First-principles data

Q: What does r²SCAN+rVV10 give for a surface O atom (bonded to 3 Zr, and to C of the adsorbate; 0.6 Å below the adsorbate-free surface's top heavy atom) beside intact adsorbed hexafluorobutadiene on hydroxylated monoclinic ZrO2(-111), with 4.5 bridging OH per nm² (coverage 0.75 per nm²)?
A: The shortest bond length O-Zr is 2.22 Å, the longest bond length O-Zr is 2.71 Å and the bond length O-C (to the adsorbate) is 1.34 Å.